Simulation summary

| compound | method | Nb–Cl bond distance (reacting bond, first reactant) [Å] | Mayer bond order of the first reactant's reacting niobium–chlorine bond | Hirshfeld atomic charge on niobium in reactant 1 [e] |
|---|---|---|---|---|
| Nb(CH₃)₃Cl + SiH₃Cl abstraction channel of the gas-phase Nb(CH₃)₃Cl₂ + SiH₃ reaction | ωB97X-D3(BJ) | 2.32 | 1.15 | 0.79 |